Ti2WFe5B2 (space group P4/mbm); r²SCAN; calculated electronic band gap 0.00 eV
ScCo4Pd (space group F-43m); r²SCAN; calculated electronic band gap 0.00 eV
PrNdPm2N4 (space group P2/m); HSE06 (remark: 4f levels left out); calculated electronic band gap 0.58 eV
La2RhGa4Sn2 (space group I4/mmm); r²SCAN; calculated electronic band gap 0.00 eV
K5H3S5O14 (space group C2/m); HSE06; calculated electronic band gap 5.21 eV
Y2Mg3Zn2 (space group C2/m); r²SCAN; calculated electronic band gap 0.00 eV
Ca4MgAl2Si3O14 (space group P1); r²SCAN; calculated electronic band gap 5.01 eV
Mn3I7Br (space group P3m1); HSE06; calculated electronic band gap 0.00 eV
C12H9Cl3N2Sn (space group P-1); HSE06; calculated electronic band gap 2.48 eV
Pb2HoAl3O8 (space group Pn-3m); r²SCAN (remark: 4f levels left out); calculated electronic band gap 3.38 eV
RaMoO4 (space group I41/a); r²SCAN; calculated electronic band gap 4.58 eV
KLi6TaO6 (space group R-3m); HSE06; calculated electronic band gap 6.19 eV
Hg5Tl2Te (space group Cm); r²SCAN; calculated electronic band gap 0.00 eV
C3HI2NS (space group P21/c); HSE06; calculated electronic band gap 3.83 eV
La4RuAu (space group C2/c); r²SCAN; calculated electronic band gap 0.00 eV
C10H18BF3NO3PS (space group P-1); HSE06; calculated electronic band gap 4.40 eV
C14H14S2 (space group P21); r2SCAN+rVV10; calculated electronic band gap 3.77 eV
InCr2Se4 (space group Fd-3m); HSE06; calculated electronic band gap 0.00 eV
Y8InS4 (space group I4/m); r2SCAN+rVV10; calculated electronic band gap 0.00 eV
Cs2FeAlSe4 (space group C2); HSE06; calculated electronic band gap 2.45 eV
Ca2FeAl2Si3O12(OH) (space group P21/m); HSE06; calculated electronic band gap 3.75 eV
zinc blende AlP; GW (G0W0 from r2SCAN); calculated electronic band gap 2.72 eV [lab value: band gap = 2.5 eV (300 K)]
Mn4SiO4(TeO3)Br2 (space group P21/m); HSE06; calculated electronic band gap 3.78 eV
Fe(NH3)2PO4 (space group Pnma); r2SCAN+U; calculated electronic band gap 3.03 eV
full-Heusler Cu2MnIn; r²SCAN; calculated electronic band gap 0.00 eV
Mg3Au2 (space group P-3m1); r²SCAN; calculated electronic band gap 0.00 eV
Ca2GaTcO6 (space group P21/c); HSE06; calculated electronic band gap 1.12 eV
K3LaEr2Se6 (space group C2/m); HSE06 (remark: 4f levels left out); calculated electronic band gap 2.83 eV
LaAgTiO4 (space group P4/nmm); GW (G0W0 from r2SCAN); calculated electronic band gap 3.10 eV
Y6CSe3S2 (space group C2/m); HSE06; calculated electronic band gap 0.00 eV
TiICl2 (space group P-1); r2SCAN+U+rVV10; calculated electronic band gap 1.61 eV
C9H6Cu3O9 (space group P21/m); HSE06; calculated electronic band gap 3.88 eV